tetragonal Ge4La2Pt3Rh (P-4m2, tetragonal) | r2SCAN | nearest neighbours (Pt–Ge) 2.51 Å | nearest neighbours (Rh–Ge) 2.53 Å | nearest neighbours (La–Ge) 3.31 Å